Computed values

At the LDA level, monoclinic HfO<sub>2</sub> [P2<sub>1</sub>/c, monoclinic] (remark: doubtful: it includes the strain energy of another functional's geometry) shows a total energy relative to the CaF₂-type structure of -59.55 meV atom⁻¹.
According to PBE, rutile IrO<sub>2</sub> has a density of electronic states g(E) within roughly 0.2 eV on either side of the Fermi level of 0.482 states/eV per atom.
According to GFN1-xTB (tight binding), trigonal In<sub>3</sub>GaN<sub>3</sub>As [P3m1, trigonal] (+2% equibiaxial strain in (11-20), other strain components zero) has a lowest zone-centre optic mode frequency (negative when imaginary) of 28.45 cm⁻¹.
At the LDA level, tetragonal Ta<sub>2</sub>Nb<sub>2</sub>CN<sub>3</sub> [I4/mmm, tetragonal] (pressurized to 10 GPa) shows a density of electronic states g(E) within roughly 0.2 eV on either side of the Fermi level of 0.438 states/eV per atom.
According to r2SCAN, monoclinic ordered Ge<sub>0.5</sub>Si<sub>0.5</sub>O<sub>2</sub> [C2, monoclinic] (pressurized to 4 GPa) has a calculated bandgap energy of 5.14 eV.
According to HSE06, orthorhombic HfGeSi<sub>2</sub>O<sub>8</sub> [Immm, orthorhombic] has a calculated bandgap energy of 4.47 eV.
According to PBE, a sheet of HfSnSe<sub>2</sub>Te<sub>2</sub> (+3% in-plane biaxial strain) (remark: doubtful) has an E<sub>vac</sub> − E<sub>F</sub> of 5.70 eV.
At the WC level, cubic ordered Hf<sub>0.25</sub>Zr<sub>0.75</sub>C [Pm-3m, cubic] (under uniaxial strain of +2% in the [111] direction, other dimensions fixed) shows a calculated bandgap energy of 0.00 eV.